DFT results

1. MgO, chlorine incorporated on the oxygen sublattice (Cl_O), q = +1: r2SCAN (remark: such values missed their lab check, which had only other elements; the frozen core may make Mg's shifts 10 to 20% too large) average change in magnesium 2p binding energy from its perfect-crystal value for 6 atoms 2.3 Å from the defect center (initial-state approximation) 0.75 eV